| Formula | Symmetry | Method | Magnetic moment [μB/atom] |
|---|---|---|---|
| RhBe2 | Cmcm | DFT-PBEsol | 0.00 |
| hafnium nitride iodide (HfNI) | Pmmn | HSE06+D3 | 0.00 |
| Sn₅Ti₃Sr | P6/mmm | DFT-r2SCAN | 0.00 |
| PdZnBi | F-43m | DFT-PBEsol | 0.00 |
| AgTe₃ | R3̄m | optB86b-vdW | 0.00 |
| Li2Th3As2O4 | I4/mmm | DFT-r2SCAN | 0.00 |
| AsNTeO₇ | C2 | r2SCAN+D4 | 0.00 |
| zinc hexathiohypodiphosphate (Zn₂P₂S₆) | C2/m | optB86b-vdW | 0.00 |
| PtLaSi₃ | I4mm | DFT-r2SCAN | 0.00 |
| TlICl | P2₁/c | r2SCAN+rVV10 | 0.00 |
| GaPdLi₃ | R3m | DFT-PBEsol | 0.00 |
| chalcopyrite lithium indium ditelluride | - | DFT-r2SCAN | 0.00 |
| alpha-lithia | - | DFT-PBEsol | 0.00 |
| K2RuSnH6 | Fm-3m | DFT-HSE06 | 0.00 |
| Pd₂ScGe₂ | I4/mmm | DFT-r2SCAN | 0.00 |
| ZrUK₂O₆ | Fm3̄m | DFT-r2SCAN | 0.00 |